Crystal  Case  Theory  d_min(H_ads···S_surf), nonbonded [Å]  Largest change in d(H–H) from the free to the adsorbed molecule [Å]
freestanding WS2 monolayer with adsorbed H2  coverage 0.72 per nm², intact  r²SCAN+rVV10  3.39  0.002